Simulation summary

| compound | symmetry | system | functional | energy relative to the unstrained cell [meV/atom] | shear stress [GPa] |
|---|---|---|---|---|---|
| rock-salt SrO | Fm-3m | +3.6% shear strain between [001] and [110] | r²SCAN | 3.921 | 1.998 |